Simulation summary

Q: What does vdW-DF give for a PdNi<sub>3</sub>B<sub>2</sub>(1 1 0) slab (space group Fmm2) (film 3.7 angstroms in thickness)?
A: The work function φ is 4.64 eV.

Q: What does MS-B86bl give for an YCo<sub>2</sub>Si<sub>2</sub>(1 0 0) slab (space group I4/mmm) (film 7.7 angstroms in thickness)?
A: The work function φ is 4.10 eV.

Q: What does DFT (PBEsol) give for a LaPtAs(1 1 0) slab (space group I4<sub>1</sub>md) (film 4.5 angstroms in thickness)?
A: The work function φ is 3.47 eV.

Q: What does DFT (PBEsol) give for a TiMoC<sub>2</sub>(10-10) slab (space group R-3m) (film 5.3 angstroms in thickness)?
A: The work function φ is 4.21 eV.